DFT results

MoInO<sub>4</sub> [Cmmm]
functional: LDA
heat of formation: -2.10 eV atom⁻¹

MoB<sub>3</sub> (molybdenum triboride) [R-3m]
functional: WC
D(E) averaged from about 0.2 eV below to about 0.2 eV above E<sub>F</sub>: 0.118 states/eV per atom

Ti<sub>4</sub>Ni<sub>3</sub> [P6/mmm]
functional: EAM (force field)
modulus of rigidity (Hill average): 48.10 GPa
E<sub>VRH</sub>: 128.2 GPa
elastic stiffness constant C<sub>11</sub>: 230.4 GPa
elastic stiffness constant C<sub>12</sub>: 101.1 GPa
elastic stiffness constant C<sub>13</sub>: 59.98 GPa
elastic stiffness constant C<sub>33</sub>: 244.1 GPa

B<sub>2</sub>NP [I-42d]
functional: GFN1-xTB (tight binding)
bulk modulus K: 243 GPa

La<sub>2</sub>YTi [Pmmm]
functional: PBEsol+DMFT
largest long-lived d-shell local moment in the paramagnetic state: 0.504 Bohr magnetons
largest instantaneous d-shell magnetic moment: 1.741 Bohr magnetons
quasiparticle mass renormalization: 1.173

Mg<sub>2</sub>ZnO<sub>3</sub> [I4/mmm], -2.4% uniaxial strain along [110]
functional: GW (G0W0 from r2SCAN)
calculated VBM–CBM gap: 4.80 eV

Mn3Si [Pm-3m], on the lattice of Mn3Ge
functional: HISS
magnetic moment: 3.38 μB/atom

CdHg<sub>3</sub>Se<sub>4</sub> [Pm-3m]
functional: HSE06
remark: doubtful: the cell and its end members may not have kept one structure
ΔH<sub>mix</sub> relative to CdSe (Fm-3m) and HgSe (Fm-3m): 1.986 meV atom⁻¹

LaScSe<sub>2</sub> [P4/mmm]
functional: PBEsol
bulk resistivity × MFP, directional mean: 11.16 10⁻¹⁶ Ω m²
basal-plane ρλ: 11.37 10⁻¹⁶ Ω m²
ρ<sub>0λ</sub> along c: 10.76 10⁻¹⁶ Ω m²
Poisson's ratio (Hill): 0.330

KBr<sub>3</sub> (potassium tribromide) [P-1]
functional: MS-PBEl
remark: doubtful: it includes the strain energy of another functional's geometry
heat of formation: -0.96 eV atom⁻¹

InGaBAlP4 [Pm], -3.6% uniaxial strain along [001], other dimensions held
functional: r²SCAN
strain energy per atom: 15.75 meV atom⁻¹
σ<sub>uniaxial</sub> (tensile > 0): -7.404 GPa

CdHgTe<sub>2</sub> [Pmc2<sub>1</sub>]
functional: HSE06
unit cell dimension a: 4.643 Å
unit-cell parameter b: 8.017 Å
cell length c: 7.604 Å
density: 6.667 g/cm3
mean distance to the closest neighbouring atom: 2.840 Å
average distance between Hg and its 4 nearest neighbours: 2.844 Å